DFT results

hexagonal VCoGe (P6₃/mmc), (0001) in-plane biaxial strain of -2.4% / AM05 / strain energy: 20.51 meV/atom / average in-plane stress (tensile positive): -11.23 GPa